Calculated properties

crystal; symmetry; system; functional; remark; result
MgNiN; P42/mmc; -; r2SCAN; -; density of states within about 0.4 eV of the Fermi level 0.586 states/eV per atom
FrBe2BO3F2; R32; V(Fr)^0, 36-atom supercell; LAK; -; "net spin moment of the cell 1 μB; largest spin moment on one atom 0.083 μB"
413 MAX phase Ti4AlN3; -; S(N) (site 2 of 2), 16.7% S-doped; r2SCAN; doubtful: the moment doesn't fit the electron count, so bands are partly filled on this k-mesh; "net spin moment of the cell 0.521 μB; largest spin moment on one atom 0.226 μB"
Hf2TiTe6; -; Ti(Te)^0 (next to 3 Hf) in a sheet, 27-atom supercell; HSEsol; -; density of states within about 0.4 eV of the Fermi level 0.410 states/eV per atom